First-principles data

Within r²SCAN, H interstitial in amorphous InGaZnO$_{4}$ (cooling rate 270 K/ps) (168-atom sample no. 4, Fermi level at the conduction band minimum, against ½H2) (remark: a learned potential made the glass; the activation energy is too high, to judge by measurements) is found to have a lowest formation energy plus long-range migration barrier (charge +1) of 0.06 eV.
interstitial hydrogen in amorphous indium gallium zinc oxide (In:Ga:Zn = 3:1:1) (168-atom sample no. 8, Fermi level at the conduction band minimum, against ½H2) was studied in DD-PBE0 (remark: a learned potential made the glass; the activation energy is too high, to judge by measurements), where its lowest formation energy plus long-range migration barrier (charge +1) equals 0.36 eV.
oxygen vacancy in amorphous In–Ga–Zn–O (In:Ga:Zn = 1:1:4) (156-atom sample no. 4, Fermi level at the conduction band minimum, against ½O2) was studied in r²SCAN (remark: a learned potential made the glass; not checked against measurements), where its lowest formation energy plus long-range migration barrier (charge +2) equals 3.64 eV.
Within HSE06, interstitial H in amorphous In-Ga-Zn oxide (In:Ga:Zn = 4:1:1) (174-atom sample no. 2, Fermi level at the conduction band minimum, against ½H2) (remark: a learned potential made the glass; the activation energy is too high, to judge by measurements) is found to have a lowest formation energy plus long-range migration barrier (charge +1) of 0.02 eV.